Calculated properties

LiCuCoF6 [P42nm]
functional: r2SCAN+U
⟨q_Bader⟩(Li): 0.92 e
⟨q_Bader⟩(Cu): 1.48 e
⟨q_Bader⟩(Co): 2.00 e
⟨q_Bader⟩(F): -0.73 e

AuCuPdTi [I-4m2]
functional: r²SCAN
⟨q_Bader⟩(Ti): 1.54 e
⟨q_Bader⟩(Pd): -0.66 e
⟨q_Bader⟩(Cu): 0.00 e
⟨q_Bader⟩(Au): -0.89 e

In3SbSe6 [P21/m]
functional: r2SCAN+rVV10
⟨q_Bader⟩(In): 1.19 e
⟨q_Bader⟩(Sb): 1.04 e
⟨q_Bader⟩(Se): -0.77 e

cristobalite-like GeSe2 [I-42d]
functional: r2SCAN+rVV10
⟨q_Bader⟩(Ge): 1.01 e
⟨q_Bader⟩(Se): -0.50 e

Cu2La2Ge3 [Cmcm]
functional: r²SCAN
⟨q_Bader⟩(La): 1.44 e
⟨q_Bader⟩(Cu): -0.16 e
⟨q_Bader⟩(Ge): -0.85 e

Nb3Ca2Ba5O15 [I4/m]
functional: r²SCAN
⟨q_Bader⟩(Ba): 1.60 e
⟨q_Bader⟩(Ca): 1.57 e
⟨q_Bader⟩(Nb): 2.82 e
⟨q_Bader⟩(O): -1.31 e

CaGe2F6 [C2/c]
functional: r²SCAN
⟨q_Bader⟩(Ca): 1.72 e
⟨q_Bader⟩(Ge): 1.48 e
⟨q_Bader⟩(F): -0.78 e

Bi2Sc2Ba2P [I4/mmm]
functional: r2SCAN+rVV10
⟨q_Bader⟩(Ba): 1.20 e
⟨q_Bader⟩(Sc): 1.56 e
⟨q_Bader⟩(Bi): -1.76 e
⟨q_Bader⟩(P): -2.00 e